Simulation summary

La3Zn2Si2 (space group C2/m, No. 12) by r²SCAN => imaginary dielectric function ε_2 (interband only) at 3 eV 12, imaginary dielectric function ε_2 (interband only) at 5 eV 8.0
YZn3Ga2 (space group Immm, No. 71) by r²SCAN => EFG V_zz (Y) 4.64 ×10²¹ V/m², yttrium electric field gradient (EFG) asymmetry parameter 0.77
NiSeO4 (space group Cmcm, No. 63) by r²SCAN+U shifted to the HSE06 gap => photon energy hν at the 1 per micron onset of direct absorption 5.11 eV, calculated absorption onset energy minus bandgap 0.66 eV, photon energy hν at the 10 per micron onset of direct absorption 5.45 eV, coefficient of direct absorption for 589 nm light 0.00 per μm, ideal solar cell efficiency for a 0.5 μm thick absorber with direct absorption only 0.0 %
Tl2YNpCl8 (space group P2/m) by r²SCAN+rVV10 => magnetic moment 0.33 Bohr magnetons per atom